Calculated properties

crystal & symmetry & case & theory & remark & result \\
\hline
α-Al2O3 & R-3c & Zn on Al's site next to a vacancy of O, charge +1 & DFT (r2SCAN) & such values missed their lab check & initial-state O 1s core-level binding-energy shift relative to the perfect crystal (single atom 2.2 Å from the defect center, lower value of the 2 inequivalent sites at that distance) 0.18 eV; initial-state O 1s core-level binding energy shift relative to the pristine crystal for an atom 2.2 Å from the defect center (higher value of 2 inequivalent site types at that distance) 0.36 eV; mean initial-state O 1s binding energy shift of 2 atoms at 2.3 Å from the defect centre, relative to the pristine crystal 0.17 eV; defect-induced change in the 1s binding energy of one oxygen atom 2.7 Å from the center of the defect (initial-state model, relative to the perfect crystal) 0.88 eV; initial-state O 1s core-level binding-energy shift relative to the perfect crystal (single atom 2.9 Å from the defect center, lower value of the 2 inequivalent sites at that distance) 0.64 eV; initial-state O 1s core-level binding energy shift relative to the pristine crystal for an atom 2.9 Å from the defect center (higher value of 2 inequivalent site types at that distance) 0.75 eV \\
alpha-quartz SiO2 & P3221 & As on Si's site next to interstitial F, charge 0 & DFT (r2SCAN) & such values missed their lab check & initial-state O 1s core-level binding-energy shift relative to the perfect crystal (single atom 3.2 Å from the defect center, lower value of the 2 inequivalent sites at that distance) -0.36 eV; initial-state O 1s core-level binding energy shift relative to the pristine crystal for an atom 3.2 Å from the defect center (higher value of 2 inequivalent site types at that distance) 0.07 eV; defect-induced change in the 2p binding energy of one silicon atom 3.5 Å from the center of the defect (initial-state model, relative to the perfect crystal) 0.22 eV; defect-induced change in the 1s binding energy of one oxygen atom 3.5 Å from the center of the defect (initial-state model, relative to the perfect crystal) -0.05 eV; defect-induced change in the 2p binding energy of one silicon atom 3.6 Å from the center of the defect (initial-state model, relative to the perfect crystal) -0.07 eV; defect-induced change in the 2p binding energy of one silicon atom 3.8 Å from the center of the defect (initial-state model, relative to the perfect crystal) -0.18 eV \\
bixbyite indium(III) oxide & #206 & N–H complex ($\mathrm{N_{O}}$–$\mathrm{H_{i}}$), defect charge of 0 & DFT (r2SCAN) & such values missed their lab check & defect-induced change in the 1s binding energy of one oxygen atom 2.4 Å from the center of the defect (initial-state model, relative to the perfect crystal) -0.07 eV; defect-induced change in the 1s binding energy of one oxygen atom 2.7 Å from the center of the defect (initial-state model, relative to the perfect crystal) -0.18 eV; mean initial-state O 1s binding energy shift of 2 atoms at 2.8 Å from the defect centre, relative to the pristine crystal -0.07 eV; defect-induced change in the 1s binding energy of one oxygen atom 3.3 Å from the center of the defect (initial-state model, relative to the perfect crystal) 0.10 eV; mean initial-state O 1s binding energy shift of 2 atoms at 3.4 Å from the defect centre, relative to the pristine crystal 0.07 eV; defect-induced change in the 1s binding energy of one oxygen atom 4.2 Å from the center of the defect (initial-state model, relative to the perfect crystal) 0.06 eV \\
HfZrO$_4$ (HZO) & #7 & Y–vacancy complex ($\mathrm{Y_{Hf}}$–$\mathrm{Vac_{O}}$), polar o-phase, (001) planes stacked Hf/Zr/Hf/Zr, q = +1, O site with 2 × d(Hf–O) of 2.04–2.13 Å and 1 × d(Zr–O) of 2.17 Å & DFT (r2SCAN) & such values missed their lab check & defect-induced change in the 1s binding energy of one oxygen atom 2.2 Å from the center of the defect (initial-state model, relative to the perfect crystal) 0.12 eV; defect-induced change in the 1s binding energy of one oxygen atom 2.4 Å from the center of the defect (initial-state model, relative to the perfect crystal) 0.05 eV; initial-state O 1s core-level binding-energy shift relative to the perfect crystal (single atom 2.5 Å from the defect center, lower value of the 2 inequivalent sites at that distance) -0.10 eV; initial-state O 1s core-level binding energy shift relative to the pristine crystal for an atom 2.5 Å from the defect center (higher value of 2 inequivalent site types at that distance) 0.51 eV; defect-induced change in the 1s binding energy of one oxygen atom 2.7 Å from the center of the defect (initial-state model, relative to the perfect crystal) -0.09 eV; defect-induced change in the 1s binding energy of one oxygen atom 2.9 Å from the center of the defect (initial-state model, relative to the perfect crystal) -0.15 eV \\
argutite (germania) & - & O vacancy defect, defect charge of 0 & DFT (r2SCAN) & such values missed their lab check & mean initial-state O 1s binding energy shift of 2 atoms at 3.2 Å from the defect centre, relative to the pristine crystal 0.00 eV; defect-induced change in the 1s binding energy of one oxygen atom 3.9 Å from the center of the defect (initial-state model, relative to the perfect crystal) 0.32 eV \\
InGaZnO$_4$ (IGZO) & #10 & Sn–F complex ($\mathrm{Sn_{Ga}}$–$\mathrm{F_{i}}$), row-ordered Ga/Zn, charge state 0 & DFT (r2SCAN) & such values missed their lab check & mean initial-state O 1s binding energy shift of 2 atoms at 4.4 Å from the defect centre, relative to the pristine crystal -0.23 eV; defect-induced change in the 1s binding energy of one oxygen atom 5.5 Å from the center of the defect (initial-state model, relative to the perfect crystal) -0.28 eV \\
monoclinic HfO2 & P21/c & interstitial Cu, charge +1 & DFT (r2SCAN) & such values missed their lab check & defect-induced change in the 1s binding energy of one oxygen atom 1.9 Å from the center of the defect (initial-state model, relative to the perfect crystal) 0.93 eV; mean initial-state O 1s binding energy shift of 2 atoms at 2.0 Å from the defect centre, relative to the pristine crystal 0.78 eV; defect-induced change in the 1s binding energy of one oxygen atom 2.4 Å from the center of the defect (initial-state model, relative to the perfect crystal) 0.32 eV; defect-induced change in the 1s binding energy of one oxygen atom 2.5 Å from the center of the defect (initial-state model, relative to the perfect crystal) 0.33 eV; defect-induced change in the 1s binding energy of one oxygen atom 2.6 Å from the center of the defect (initial-state model, relative to the perfect crystal) 0.29 eV; defect-induced change in the 1s binding energy of one oxygen atom 2.8 Å from the center of the defect (initial-state model, relative to the perfect crystal) 0.15 eV \\
monoclinic zirconium dioxide & - & F–vacancy complex ($\mathrm{F_{O}}$–$\mathrm{Vac_{O}}$), q = -1, 4-fold and 3-fold coordinated O sites, host O–Zr bond lengths 2.15–2.27 Å and 2.05–2.16 Å, respectively & DFT (r2SCAN) & such values missed their lab check & O 1s BE(defective) − BE(pristine), initial state only, 2-atom mean for the lower-valued of 2 kinds of site at 3.9 Å from the defect centre -0.10 eV; initial-state O 1s core-level binding energy shift relative to the pristine crystal for an atom 3.9 Å from the defect center (higher value of 2 inequivalent site types at that distance) -0.04 eV; defect-induced change in the 1s binding energy of one oxygen atom 4.3 Å from the center of the defect (initial-state model, relative to the perfect crystal) -0.34 eV \\